Calculated properties

Task: estimate the DFT-r2SCAN result for a (021) slab of orthorhombic BaLa₃GeN₂ (Cmcm).
Answer: work function 2.34 eV

Task: estimate the DFT-r2SCAN result for a (100) slab of cubic SrCu₇O₁₂ (Im3̄).
Answer: work function 6.02 eV

Task: estimate the DFT-r2SCAN result for a (010) slab of orthorhombic Sc₂GaTe (Cmcm).
Answer: work function 3.78 eV

Q: What does DFT-r2SCAN give for a (150) slab of orthorhombic Y₂AlN (Cmcm)?
A: The work function is 2.99 eV.